{"compound": "Ca2NiRhSi2", "space_group": "P-4m2", "method": "r2SCAN", "wavelength of the dip in reflectivity [nm]": 440, "reflectivity at the bottom of the spectral dip [%]": 36}
{"compound": "La12Ni6P", "space_group": "Im-3", "method": "r2SCAN", "wavelength of the dip in reflectivity [nm]": 480, "reflectivity at the bottom of the spectral dip [%]": 49}
{"compound": "Sr2ZrIr4Ge3", "space_group": "P-4m2", "method": "r2SCAN", "wavelength of the dip in reflectivity [nm]": 530, "reflectivity at the bottom of the spectral dip [%]": 37}
{"compound": "HfNbMoAl", "space_group": "F-43m", "method": "r2SCAN", "wavelength of the dip in reflectivity [nm]": 520, "reflectivity at the bottom of the spectral dip [%]": 45}
{"compound": "CaNiCN", "space_group": "P4/nmm", "method": "r2SCAN", "wavelength of the dip in reflectivity [nm]": 610, "reflectivity at the bottom of the spectral dip [%]": 31}
{"compound": "Ag4Ga2Al3", "space_group": "P3m1", "method": "r2SCAN", "wavelength of the dip in reflectivity [nm]": 440, "reflectivity at the bottom of the spectral dip [%]": 78}
{"compound": "γ′-Fe3NiN", "method": "r2SCAN", "wavelength of the dip in reflectivity [nm]": 410, "reflectivity at the bottom of the spectral dip [%]": 41}
{"compound": "SrGaSn", "space_group": "P3m1", "method": "r2SCAN", "wavelength of the dip in reflectivity [nm]": 500, "reflectivity at the bottom of the spectral dip [%]": 36}
{"compound": "Fe2CrAl", "space_group": "Fm-3m", "method": "r2SCAN", "wavelength of the dip in reflectivity [nm]": 530, "reflectivity at the bottom of the spectral dip [%]": 54}
{"compound": "TbIr3B2", "space_group": "P6/mmm", "method": "r2SCAN", "wavelength of the dip in reflectivity [nm]": 700, "reflectivity at the bottom of the spectral dip [%]": 52}
{"compound": "MnCo2PtN", "space_group": "P4/mmm", "method": "r2SCAN", "wavelength of the dip in reflectivity [nm]": 450, "reflectivity at the bottom of the spectral dip [%]": 48}
{"compound": "antiperovskite Mn3PdN", "method": "r2SCAN", "wavelength of the dip in reflectivity [nm]": 480, "reflectivity at the bottom of the spectral dip [%]": 40}